Computed values

Q: What does r2SCAN+rVV10 give for the reaction N-SiH(NMe2)2* + N → N-SiH(NMe2)(NMeCH2)* + NH (hydrogen abstraction by a radical; following N-H* + SiH(NMe2)3 → N-SiH(NMe2)2* + HNMe2; the grafted Si is bonded to one NH of the surface) on β-Si3N4(0001) surface with 6.0 NH2/nm² and 6.0 NH/nm² (1.50 nm² cell) (remark: not checked against measurements)?
A: The energy barrier relative to the adsorbed reactants is 0.48 eV, the E(TS) − E(separated reactants) is 0.29 eV, the reverse activation energy relative to the adsorbed products is 0.29 eV and the overall barrier for reaction and desorption, taken as the largest uphill energy difference from any earlier to any later state is 0.58 eV.

Q: What does r2SCAN+rVV10 give for the reaction GeCl2(g) + Cl* → GeCl3* (insertion in a surface bond) at a surface Sn atom next to Ge on Cl-covered Ge(001)-2×1 (2.56 nm² cell) (remark: not checked against measurements)?
A: The activation barrier relative to the adsorbed state is 0.31 eV, the apparent barrier referenced to separated reactants is -0.16 eV, the reverse barrier is 0.66 eV and the overall reaction barrier, maximum energy rise from any state to a subsequent state is 0.31 eV.

Task: estimate the HSE06-D3(BJ)//r2SCAN+rVV10 with a CCSD(T) cluster correction result for the etch step (*O)3SiF + ClF3(g) → (*O)2SiF2 + *OClF2 (ClF3 breaking the Si-O back bond) on amorphous SiO2 with 4.1 F per nm² (at the Si that starts bonded to F at 1.56, O at 1.61, O at 1.62 and O at 1.64 Å, whose 1.64 Å bond breaks, 1.45 nm² cell) (remark: r2SCAN+rVV10 missed its lab check on barriers; a lower path may exist; one patch of a glass that a learned potential made; one site of one small amorphous model; the surface is metastable, as it has a lower form).
Answer: activation barrier relative to the adsorbed reactants 1.05 eV, ΔE‡ measured from the separated reactants 0.67 eV, reverse barrier 1.90 eV and effective barrier (largest energy rise from an earlier to a later state along the pathway) 1.05 eV

Q: What does r2SCAN on r2SCAN+rVV10 geometries give for the reaction Si-N + H2 → Si-H + H-N of one molecule with one Si-N bond in glassy Hf2Si2O5N2 (at the bond with the lowest transition state found) (remark: barely checked against measurements; a learned potential made the glass; probably about 0.2 eV too low, to judge by coupled cluster on molecules; the search is unsure in glasses with a metal; the attacked bond doesn't fully break; a higher saddle may lie on the way)?
A: The transition-state energy above the molecule's lowest state beside the bond is 1.28 eV.

Q: What does r2SCAN+rVV10 give for the etch step *GaCl2 + *N + HF(g) + H2O(g) → *GaCl2-F + *N-H + H2O(g), where F is shared with Ga (HF splitting its H-F bond over GaCl2 and N, with H2O as the proton's relay) on (0001) surface of GaN with an Cl : top-Ga ratio of 3 : 4 (1.05 nm² cell) (remark: not checked against measurements; a higher saddle may lie on the way; other bonds change too; the polar slab has an unscreened field; the saddle covers only a later part of the step)?
A: The activation barrier relative to the adsorbed state is 2.37 eV and the energy of the TS referenced to the separated reactants is 0.65 eV.

Q: What does RPBE//r2SCAN+rVV10 give for the reaction O-H* + SiHCl3 → O-SiHCl2* + HCl (first ligand exchange) on hydroxylated alpha-Al2O3 (0001) surface with 15.3 bridging OH groups per square nanometre (1.37 nm² cell) (remark: r2SCAN+rVV10 missed its lab check on barriers)?
A: The forward barrier, highest climb from a minimum to a saddle point is 0.91 eV.

Q: What does r2SCAN+rVV10 give for the etch step (*Ge)GeI3 + I(g) → *Ge• + GeI4(g) (I• breaking the last Ge-Ge back bond) on H-terminated Ge(111) with one H per top-layer Ge atom (1.25 nm² cell) (remark: this method missed its lab check on barriers; a barrierless path may exist; other bonds change too; semilocal DFT tends to lower or remove radicals' barriers)?
A: The activation barrier relative to the adsorbed state is 0.81 eV and the effective barrier including desorption, defined as the largest rise from any state to a later state is 0.81 eV.

Q: What does HSE06-D3(BJ)//r2SCAN+rVV10 give for the etch step Cl2(g) → Cl (on a further Ge) + Cl (on a further Si), with the surface's Si-Ge parted (the first reaction of Cl2 near the Si-Ge dimer bond of (*Ge)2(*GeH)SiH) on Si0.5Ge0.5(100)-(2×1), with one H on each dimer atom (near the site: one Ge atom starts bonded to H at 1.54, Si at 2.40, Si at 2.41, Si at 2.44 Å, 1.22 nm² cell) (remark: r2SCAN+rVV10 missed its lab check on barriers; another bond may react more easily; one random arrangement of the alloy)?
A: The activation barrier relative to the adsorbed state is 0.47 eV, the energy of the TS referenced to the separated reactants is 0.23 eV, the reverse barrier is 3.50 eV and the overall activation energy, taken as the largest climb from any state to a later one is 0.47 eV.

Q: What does HSE06-D3(BJ)//r2SCAN+rVV10 with a ωB97M-V cluster correction give for the etch step (*Si)3Si(CH3) + H2O(g) → (*Si)2Si(CH3)(OH) + *SiH (H2O breaking the Si-Si back bond) on Si(111) surface with each topmost Si atom bonded to one H atom (1.15 nm² cell) (remark: r2SCAN+rVV10 missed its lab check on barriers)?
A: The activation barrier relative to the adsorbed reactants is 2.16 eV, the ΔE‡ measured from the separated reactants is 2.05 eV and the reverse barrier is 1.86 eV.

Q: What does ωB97M-V//r2SCAN+rVV10 give for the reaction O-H* + TaCl5 → O-TaCl4* + HCl (first ligand exchange) on hydroxylated monoclinic ZrO2(-111) with 4.5 bridging OH/nm² (1.33 nm² cell) (remark: r2SCAN+rVV10 missed its lab check on barriers; a more strongly bound state lies off this path; the saddle covers only part of the step)?
A: The activation barrier relative to the adsorbed state is 0.50 eV.

Task: estimate the HSE06-D3(BJ)//r2SCAN+rVV10 result for the reaction Al(CH3)3(g) → Al(CH3)2* + CH3* (dissociative adsorption; Al(CH3)2 goes to the Ga atom and CH3 to the As atom) at two top atoms that face each other across a trough (bare Ga and bare As) on clean (110) face of GaAs (1.35 nm² cell) (remark: r2SCAN+rVV10 missed its lab check on barriers).
Answer: activation barrier relative to the adsorbed state 2.41 eV, apparent barrier referenced to separated reactants 0.99 eV and reverse barrier 1.19 eV

Q: What does r2SCAN+rVV10 give for the reaction SiH2Cl2(g) → SiH2Cl* + Cl* (dissociative adsorption; SiH2Cl goes to the N atom and Cl to the Al atom) at two bonded surface atoms (bare Al and bare N) on AlN(10-10) (clean surface) (1.23 nm² cell) (remark: this method missed its lab check on barriers; no saddle was found; the barrier from the intact adsorbed state is unknown; the path is probably at a poor site)?
A: The barrier height relative to the starting point of the path is 0.00 eV.

Task: estimate the rev-vdW-DF2//r2SCAN+rVV10 result for the reaction Al (second layer) + Ge (top layer) → Al (top layer) + Ge (second layer) (direct exchange between the top two layers; the two bonded atoms swap places directly, with no adatom or vacancy to help) on clean Ge-terminated Si(001)-(2×1) (2.36 nm² cell) (remark: not checked against measurements; the reference surface relaxed to a lower form).
Answer: energy barrier 0.92 eV

Task: estimate the HSE06-D3(BJ)//r2SCAN+rVV10 result for the etch step CF3I(g) → CF3 (on 1 O) + I (on 2 Hf), with the surface's O-Hf and Hf-O formed, and O-Hf and Hf-O parted (CF3I breaking its C-I bond) on bare monoclinic HfO2(001) (1.06 nm² cell) (remark: not checked against measurements; the surface is metastable, as it has a lower form).
Answer: activation barrier relative to the adsorbed state 1.89 eV, energy of the TS referenced to the separated reactants 1.09 eV, reverse barrier 4.46 eV and overall activation energy, taken as the largest climb from any state to a later one 1.89 eV

Q: What does r2SCAN+rVV10 give for the etch step *Ti + *I → TiI(g) (the Ti is an adatom, and takes I from the terrace) on Ti(0001) with 0.8×10¹⁴ cm⁻² I adsorbed on the terrace (1.19 nm² cell) (remark: not checked against measurements; r2SCAN+rVV10's magnetism here may be an artefact)?
A: The reaction barrier is 0.08 eV and the reverse activation energy from the adsorbed products is 0.19 eV.

Task: estimate the rev-vdW-DF2//r2SCAN+rVV10 result for the reaction OH* + H2O2 → OOH* + H2O (surface group's replacement) on OH-functionalized amorphous InGaZnO4 (6.9 groups/nm²) (1.16 nm² cell) (remark: not checked against measurements; a higher saddle may lie on the way; one patch of a glass that a learned potential made).
Answer: energy barrier relative to the adsorbed reactants 0.58 eV, E(TS) − E(separated reactants) -0.53 eV, reverse activation energy relative to the adsorbed products 0.27 eV and overall barrier for reaction and desorption, taken as the largest uphill energy difference from any earlier to any later state 1.09 eV

Task: estimate the r2SCAN+rVV10 result for the etch step Cl2(g) → 2 Cl (each on 1 Si) (Cl2 breaking its Cl-Cl bond) on bare 4H polytype SiC(11-20) (1.07 nm² cell) (remark: not checked against measurements; a spin crossing wasn't calculated; the path was followed in a higher electronic state; the saddle may be that of another motion).
Answer: activation barrier relative to the adsorbed state 0.01 eV, energy of the TS referenced to the separated reactants -0.70 eV and reverse barrier 3.71 eV

Q: What does r2SCAN+rVV10 give for the etch step F2(g) → F (on 1 O) + F (on 1 Sn) (F2 breaking its F-F bond) on adsorbate-free rutile SnO2(110) (1.29 nm² cell) (remark: not checked against measurements; no saddle was found; sensitive to the slab's thickness)?
A: The forward barrier from the starting geometry of the path is 0.00 eV.

Task: estimate the r2SCAN+rVV10 result for the reaction SiH4(g) → SiH3* + H* (dissociative adsorption; SiH3 goes to the As atom and H to the In atom) at two bonded surface atoms (bare In and bare As) on clean (110) face of InAs (1.57 nm² cell) (remark: this method missed its lab check on barriers).
Answer: activation barrier relative to the adsorbed state 1.23 eV, apparent barrier referenced to separated reactants 0.91 eV, reverse barrier 0.27 eV and overall reaction barrier, maximum energy rise from any state to a subsequent state 1.23 eV

Q: What does RPBE//r2SCAN+rVV10 give for the reaction NH2* → NH* + H* (ligand's decomposition on a metal; following NH3 → NH2* + H) on bare Rh(111) facet (0.99 nm² cell) (remark: not checked against measurements; its electronic state is in doubt; r2SCAN+rVV10's magnetism here may be an artefact)?
A: The energy barrier is 1.05 eV and the reverse barrier is 1.13 eV.